DFT results

When an O atom (bonded to 1 In, 1 Ga and 1 Zn; 2.18 Å from the defect) at an O vacancy holding two H (charge +2; as one H on metal and a hydroxyl; the missing O was bonded to 1 In and 2 Ga; nearest metals Ga at 1.9 Å, Ga at 2.1 Å, In at 2.3 Å, Zn at 2.9 Å and Zn at 3.1 Å) in amorphous InGaZnO₄ is calculated with r²SCAN (remark: not checked against measurements; a learned potential made the glass; includes a lasting rearrangement of the glass; without the cell's charged background, about 0.2 eV higher per unit of positive charge; with the core hole its sign may differ), the initial-state O 1s binding-energy shift (relative to its element's mean in the defect-free film) is 0.07 eV and the initial-state O 1s binding-energy shift (relative to the same atom without the defect) is 0.80 eV.